First-principles data

| Compound | Space group | Functional | Result |
|---|---|---|---|
| HfZrMoZn | P4mm | r2SCAN | minimum hafnium–molybdenum bond distance d_min 2.84 Å; minimum zirconium–molybdenum bond distance d_min 2.86 Å; minimum hafnium–zinc bond distance d_min 2.90 Å |
| Rb2CuVI6 | C2 | r2SCAN+U+rVV10 | minimum copper–iodine bond distance d_min 2.60 Å; minimum vanadium–iodine bond distance d_min 2.69 Å; minimum rubidium–iodine bond distance d_min 3.68 Å |
| Nb2Se | P4/nmm | r2SCAN+rVV10 | minimum niobium–selenium bond distance d_min 2.66 Å |
| La4As3S | P2/c | r2SCAN+rVV10 | minimum lanthanum–arsenic bond distance d_min 3.04 Å; minimum lanthanum–sulfur bond distance d_min 3.04 Å |
| CaAgZn4 | F-43m | r2SCAN | distance between nearest zinc atoms 2.61 Å; minimum silver–zinc bond distance d_min 3.07 Å; minimum calcium–zinc bond distance d_min 3.08 Å |
| Ba3WN3 | P63/m | r2SCAN+rVV10 | minimum tungsten–nitrogen bond distance d_min 1.85 Å; minimum barium–nitrogen bond distance d_min 2.86 Å |
| Cs2Rh2NpS6 | C2/m | r2SCAN+rVV10 | minimum rhodium–sulfur bond distance d_min 2.40 Å; minimum neptunium–sulfur bond distance d_min 2.67 Å; minimum cesium–sulfur bond distance d_min 3.37 Å |
| CaRh4As3 | P4/mmm | r2SCAN | minimum rhodium–arsenic bond distance d_min 2.42 Å; minimum calcium–arsenic bond distance d_min 3.17 Å |
| erbium pyrogermanate (Er2Ge2O7) | - | r2SCAN | minimum germanium–oxygen bond distance d_min 1.74 Å; minimum erbium–oxygen bond distance d_min 2.20 Å |
| Y2ScAl | P4/mmm | r2SCAN | minimum yttrium–aluminum bond distance d_min 3.30 Å; minimum yttrium–scandium bond distance d_min 3.30 Å |
| LaCo4Sn12 | Im-3 | r2SCAN | minimum cobalt–tin bond distance d_min 2.53 Å; minimum lanthanum–tin bond distance d_min 3.45 Å |
| NdPt4Ge12 | Im-3 | r2SCAN | minimum platinum–germanium bond distance d_min 2.50 Å; minimum neodymium–germanium bond distance d_min 3.33 Å |
| MgMnSe2 | R-3m | r2SCAN | minimum manganese–selenium bond distance d_min 2.73 Å; minimum magnesium–selenium bond distance d_min 2.74 Å |
| Ba2PtGaO6 | R-3m | r2SCAN | minimum gallium–oxygen bond distance d_min 1.94 Å; minimum platinum–oxygen bond distance d_min 1.98 Å; minimum barium–oxygen bond distance d_min 2.80 Å |
| Rb3SrCu2Cl9 | P-3m1 | r2SCAN+rVV10 | minimum copper–chlorine bond distance d_min 2.39 Å; minimum strontium–chlorine bond distance d_min 2.78 Å; minimum rubidium–chlorine bond distance d_min 3.47 Å |
| ZnCr2PaO8 | F222 | r2SCAN+U | minimum chromium–oxygen bond distance d_min 1.71 Å; minimum protactinium–oxygen bond distance d_min 2.14 Å; minimum zinc–oxygen bond distance d_min 2.18 Å |
| CoW(PO4)2 | P21/m | r2SCAN+U | minimum phosphorus–oxygen bond distance d_min 1.49 Å; minimum cobalt–oxygen bond distance d_min 1.97 Å; minimum tungsten–oxygen bond distance d_min 2.00 Å |
| Cs2LiCaI5 | Cmc21 | r2SCAN+rVV10 | minimum lithium–iodine bond distance d_min 2.67 Å; minimum calcium–iodine bond distance d_min 3.06 Å; minimum cesium–iodine bond distance d_min 3.70 Å |
| MoO3 | P6/mmm | r2SCAN | minimum molybdenum–oxygen bond distance d_min 1.90 Å |
| C14H13NOS | P21 | r2SCAN+rVV10 | minimum hydrogen–oxygen bond distance d_min 0.97 Å; minimum carbon–hydrogen bond distance d_min 1.08 Å; minimum carbon–nitrogen bond distance d_min 1.28 Å; distance between nearest carbon atoms 1.37 Å; minimum carbon–sulfur bond distance d_min 1.71 Å |
| C12H12CuN2O7S | P-1 | r2SCAN+rVV10 | minimum oxygen–sulfur bond distance d_min 1.46 Å; minimum copper–oxygen bond distance d_min 1.88 Å |
| Sc4AgGa12 | Im-3m | r2SCAN | minimum silver–gallium bond distance d_min 2.55 Å; distance between nearest gallium atoms 2.67 Å; minimum scandium–gallium bond distance d_min 2.97 Å |
| WCo2 | P63/mmc | r2SCAN | distance between nearest cobalt atoms 2.29 Å; minimum tungsten–cobalt bond distance d_min 2.73 Å |
| Au2TaAl | P4mm | r2SCAN | minimum gold–aluminum bond distance d_min 2.68 Å; minimum tantalum–aluminum bond distance d_min 2.81 Å; minimum gold–tantalum bond distance d_min 2.86 Å |